crystal & space group & system & method & electron effective mass [mₑ] \\
\hline
GaInSc$_2$N$_4$ & #25 & -0.5% biaxial strain in the (001) plane & DFT-PBE & 0.48 \\
Mg$_6$S$_5$Se & #156 & - & DFT (LDA) & 0.22 \\
Zn$_3$Hg$_2$S$_4$Se & #160 & - & DFT-PBE & 0.10 \\
ordered Cd$_{0.5}$Zn$_{0.5}$Te & #25 & +1% biaxial strain in the (001) plane & DFT-PBEsol & 0.06 \\
SnGeO$_3$ & #12 & +1.5% biaxial strain in the (001) plane & r²SCAN+D3(BJ) & 0.36 \\
BN & P63/mmc & +1% biaxial strain in the (0001) plane, other dimensions held & GLLB-SC & 0.71 \\
ZnPbO$_2$ & #129 & +3% biaxial strain in the (001) plane & DFT (LDA) & 0.25 \\
Hf2Pt2S7Se & Cm & on the lattice of Hf2Sn2S7Se & DFT-PBEsol & 0.52 \\